Simulation summary

At the r2SCAN+rVV10 level, hcp yttrium(10$\bar{1}$0) (film 12.5 angstroms in thickness) shows a workfunction of 3.46 eV. In experiments on Y (hcp, P63/mmc), the work function is 3.1 eV (polycrystal).

At the PBE+D3 level, K$_{4}$I$_{3}$Cl (#229) shows a theoretical band-gap energy of 3.64 eV.

At the PBE+D3(BJ) level, wurtzite cadmium(II) selenide(10$\bar{1}$0) (#186) (film 15.2 angstroms in thickness) shows a valence band maximum below the vacuum level of 5.71 eV. In the lab, CdSe (wurtzite, P63mc) shows an ionisation energy of 6.5 eV.

According to DFT-LDA, alpha-aluminum(III) oxide(0001) (#167) (film 8.7 angstroms in thickness) (remark: doubtful: it includes the strain energy of another functional's geometry) has a surface energy γ of 1.92 J/m². Experiment gives Al2O3 (R-3c) a mean surface energy of 1 J/m² (from equilibrium with liquid nickel, sessile drop).

According to DFT (PBE), intermetallic TiMo(010) (#65) (film 9.3 angstroms in thickness) has a density of states within about 0.2 eV of the Fermi energy of 1.200 states/eV per atom.

According to GLLB-SC, a nanosheet of SnPtS$_{3}$Se (#6) (thickness 1 layer) has an effective mass of electrons of 0.52 mₑ.

According to DFT-LDA, a neutral native Pt interstitial in Pt$_{5}$S$_{2}$Se$_{8}$ (#164) (45-atom host supercell) has a density of states within about 0.4 eV of the Fermi energy of 0.313 states/eV per atom.

According to DFT (PBEsol), a neutral vacancy on the Mg sublattice (site 1 of 3) in magnesium manganese zinc oxide Mg$_{3}$MnZn$_{2}$O$_{6}$ (#156) (36-atom host supercell) (remark: not the ground state) has a density of states within about 0.4 eV of the Fermi energy of 0.116 states/eV per atom, a spin polarization near the Fermi level of 82.49 %, a total magnetization of the cell of 13 μ_B and a maximum local spin moment of 3.399 μ_B.

According to DFT (PBEsol), the iron nickel carbide FeNi$_{2}$C (#9) has a magnetic moment of 0.56 μ_B/atom.

According to DFT (PBE), HfZrSiGeO8 (I-4m2) has a V/N of 11.6 Å³/atom.

According to WC, a neutral vacancy on the As sublattice (site 2 of 6) in indium gallium aluminum arsenide InGaAlAs$_{3}$ (#6) (vs. pure elements, 24 atoms/cell) (remark: doubtful: it includes the strain energy of another functional's geometry) has a formation energy of 2.91 eV.

At the DFT-LDA level, nickel diantimonide(010) (#58) (film 6.4 angstroms in thickness) shows a surface energy γ of 1.15 J/m².